Simulation summary

crystal & symmetry & method & cell volume per atom [Å³ per atom] \\
\hline
ordered BaZr$_{0.5}$Hf$_{0.25}$Ti$_{0.25}$O$_3$ & I4mm & DFT (PBEsol) & 14.0 \\
ordered Hf$_{0.25}$Zr$_{0.5}$Ti$_{0.25}$Si$_{0.75}$Ge$_{0.25}$ & Pm & PET-OMAD-S (machine-learned potential) & 16.8 \\